With PET-OMat-S (machine-learned potential), we obtain for Ti4VMo (space group Amm2) (remark: doubtful: the cell and its end members may not have kept one structure) an energy of mixing from V5Mo and Ti5Mo in the Cmmm structure of 53.22 meV/atom. With PET-OMat-S (machine-learned potential), we obtain for Ti3V2Mo (space group Cmmm) (remark: not the ground state; doubtful: the cell and its end members may not have kept one structure) an energy of mixing from V5Mo and Ti5Mo in the Cmmm structure of 79.78 meV/atom.